Task: estimate the r²SCAN+rVV10 result for Y6NiSb2 (P-62m).
Answer: elastic constant (C11) 117 GPa, elastic constant (C12) 42.7 GPa, elastic constant (C13) 43.5 GPa, elastic constant (C33) 102 GPa and elastic constant (C44) 48.2 GPa